Calculated properties

r2SCAN+rVV10 predicts that the etch step (*Si)(*SiH)Si(OH)2 + H2O(g) + H2O(g) → (*SiH)Si(OH)3 + *SiH + H2O(g) (H2O breaking the Si-Si back bond, with a second H2O as the proton's relay; once the site has reacted with 1 H2O) on Si(110), with one H on each top Si atom (1.25 nm² cell) has a r(Si–O) (newly formed bond, product) of 1.64 angstrom and a r(Si–H) (newly formed bond, product) of 1.49 angstrom.